bare Co(0001), surface Co atom (bonded to 9 Co, and to Si and I of the adsorbate; 0.1 Å above the adsorbate-free surface's top heavy atom; one of 2 alike) beside reacted SiI4 (split into Si (on Co) and 4 × I (on Co)), coverage 1.19 per nm²
functional: RPBE ΔSCF on r2SCAN+rVV10 geometries
remark: its lab check passed, but had no case like this; its calibration, in a metal, may not carry over; other products may be lower; about the mean of a spin-split line
BE(Co 2p3/2) relative to the Fermi edge with single-line experimental calibration: 778.13 eV